Q: What does GGA-PBE give for CsKBr2 in P4/mmm?
A: The highest zone-centre vibration of the computed cell is 92.82 cm⁻¹.

Task: estimate the r²SCAN+D3(BJ) result for a freestanding sheet of SnSSe in #12 (1-layer).
Answer: mean distance to the nearest neighbour 2.615 Å, height between the outermost atoms 3.201 Å, lattice constant a 3.742 Å and lattice constant b 6.465 Å

Task: estimate the GGA-PBEsol result for a silicon-on-bismuth substitution (Si_{Bi}) in TaBiN2S in #187 (1/6 substitution).
Answer: density of states within about 0.4 eV of the Fermi level 0.120 states/eV per atom

Q: What does GGA-PBE give for CsTlSnF6 in P3m1 (remark: doubtful)?
A: The hole mass (harmonic mean over directions) is 3.124 m_e.

Q: What does SCAN give for Sn6VNb5Y in #35 (remark: doubtful: it includes the strain energy of another functional's geometry)?
A: The energy of mixing from YNb6Sn6 and YV6Sn6 in the P6/mmm structure is 8.055 meV/atom.

Q: What does WC give for a neutral zinc vacancy (V_{Zn}) in rock-salt ZnO in #225 (32-atom supercell)?
A: The calculated widest gap near the Fermi level is 0.923 eV and the calculated gap between filled and empty levels is 0.000 eV.
In experiments on undoped ZnO (phase not stated), the band gap is 3.37 eV (direct, bulk, approximate).

Task: estimate the GGA-PBE result for a neutral Al-on-Cu antisite in CuAl2 in Cmmm (36-atom cell, Cu-rich) (remark: doubtful: it includes the strain energy of another functional's geometry).
Answer: formation energy 0.38 eV

Task: estimate the r²SCAN+D3(BJ) result for ZrHfGeSi3N8 in #6 (remark: doubtful).
Answer: hole mass (harmonic mean over directions) 1.436 m_e

Task: estimate the GGA-PBEsol result for Rb4Al3GaO8 in P-4m2 (remark: doubtful).
Answer: hole mass (harmonic mean over directions) 1.964 m_e

Q: What does GGA-PBE give for neutral antisite germanium on the magnesium sublattice (Ge_{Mg}) in CdMgGe2As4 in #82 (32-atom supercell)?
A: The mean outward shift of the defect site's first shell of neighbours is -0.059 Å and the largest shift of a host atom is 0.073 Å.

Q: What does HSE06+D3(BJ) give for Ti2N2ClBr in #25?
A: The calculated widest gap near the Fermi level is 1.605 eV and the calculated gap between filled and empty levels is 1.605 eV.

Task: estimate the WC result for ordered Sn0.25Si0.25Ge0.5(11-20) surface in #160 (6.2 Å layer with hydrogen surface passivation).
Answer: electron affinity 3.27 eV